DFT results

formula; system; method; remark; arithmetic mean of the F-Zr ICOHP over added F atoms bonded to 1 Zr [eV]; mean fluorine–zirconium bond order (ICOBI) for added fluorine bound to 1 Zr
initially clean monoclinic ZrO2(-111) with 3.0 HF per nm² adsorbed; in-plane supercell area: 1.33 nm2; r²SCAN+rVV10; "a rebuilt layer, which a real surface needn't reach; from a provisional projection"; -4.73; 0.55